crystal; case; theory; remark; surface stress component parallel to the 5.81 Å lattice vector (positive = tensile) [N/m]; diagonal component of the surface stress tensor perpendicular to the 5.81 Å lattice vector (tension taken as positive) [N/m]; shear surface stress abs(f12) (axis 1 along the 5.81 Å lattice vector) [N/m]
freestanding Al2O3 thin film with (001) surfaces and 6 cation layers derived from the bulk θ structure (C2/m); indexed using lattice parameters 11.8, 2.9 and 5.6 Å, 2×1 simulation cell, 3 H2O per 34 Å² added to each of the two surfaces; r2SCAN+rVV10; not checked against measurements; -0.68; -0.25; 0.27